First-principles data

formula  symmetry  theory  calculated bandgap [eV]
Ge1 In4 Sb2 Te1  I$\bar{4}$2m  HSE  0.39
Hf1 Ni1 Zn1  P$\bar{6}$2m  r²SCAN  0.00